First-principles data

Crystal & Space group & Case & Functional & Remark & Result \\
\hline
wet-etch step in which HF and H3O⁺ in water jointly break the In-N bond of the InN cluster model In(OH)2(H2O)-NHIn(OH)2(H2O) & - & 3 further explicit waters, etchant at 1 mol/L, its parts already together, a path on which the metal first binds the new group & r2SCAN-D4/SMD//B3LYP-D4 & this method missed its lab check; the metal has fewer neighbors than in many solids, so may react far more easily than its film; the metal may hold too few waters; ωB97M-V's barriers on metals are below measured ones; forms with a further bridge, which can be much lower, were left out & Gibbs free energy barrier at 25 °C (largest rise from the reactants or any preceding minimum) 66.2 kJ/mol; log10 of the reaction rate per bond in 1/s from the Eyring equation at 25 °C with the preassociated etchant complex at 1 M 1.2 \\
B-doped wurtzite GaN with B on 8.33% of cation sites & - & (0001) film at +2% biaxial strain, one quasi-random Ga44B4N48 cell, single domain & r2SCAN meta-GGA & not checked against measurements & piezoelectric stress coefficient e33 0.86 C/m2; piezoelectric stress coefficient e31 -0.15 C/m2; piezoelectric stress coefficient e15 -0.08 C/m2; clamped-film piezoelectric coefficient e31,f -0.36 C/m2 \\
lone Ni ad-atom on Al(111) & - & - & transition-state theory on r2SCAN+rVV10 & this method missed its lab check on barriers; only a scale, as the barrier is under 3 kT & hopping rate per path in the easiest direction at 25 °C 2.6e+11 s⁻¹; hopping rate per path in the easiest direction at 100 °C 4.3e+11 s⁻¹; hopping rate per path in the easiest direction at 250 °C 7.4e+11 s⁻¹; hopping rate per path in the easiest direction at 400 °C 1e+12 s⁻¹ \\
gaseous MoCp2Cl⁺ & - & singlet, cation of: chlorobis(cyclopentadienyl)molybdenum & ωB97X-D3(BJ) & a ground state's spin is unsure & zero point energy (ZPE) 4.745 eV \\
2,4-pentanedione (enol tautomer) on bare Ta(110) & - & coverage 0.81 per nm², intact & vdW-DF2 & - & minimum O-Ta distance between adsorbate O and surface Ta 2.18 angstrom \\
disilicon dinitride oxide & Cmc21 & Fe on the Si site, charge +1, spin 3/2, about C1 symmetry, nucleus: N with 2 Si at 1.75 to 1.76 Å and 1 Fe at 1.79 Å, 1.79 Å from the atom with the most spin & HSE06 hybrid DFT & the ground state is unsure & principal component of A(¹⁴N) with the smallest absolute value -5.04 MHz; intermediate-magnitude principal value of the ¹⁴N hyperfine tensor 5.26 MHz; principal ¹⁴N hyperfine coupling constant of largest magnitude 12.9 MHz; core spin-polarisation contribution to the ¹⁴N Fermi contact term 0.62 MHz \\
reaction cyclo[CH2CHCHCHCHCH]* → C6H6* + H* on Si-terminated hexagonal MoSi2(10-11) & - & - & harmonic transition-state theory on optB88-vdW//rev-vdW-DF2 & the same calculation in rev-vdW-DF2 missed its lab check on barriers & 200 °C forward rate constant, log10(k/s⁻¹) 6.6; 300 °C forward rate constant, log10(k/s⁻¹) 8.1; 400 °C forward rate constant, log10(k/s⁻¹) 9.1; log10(k_rev/s⁻¹) at 300 °C, per site at unit coverages -0.1 \\
Sc-doped wurtzite AlN with Sc on 8.33% of cation sites & - & (0001) film at -1% biaxial strain, one quasi-random Al44Sc4N48 cell, single domain & DFT-LDA & not checked against measurements & elastic stiffness constant C11 383 GPa; elastic stiffness constant C12 161 GPa; elastic stiffness constant C13 126 GPa; elastic stiffness constant C33 345 GPa; elastic stiffness constant C44 105 GPa \\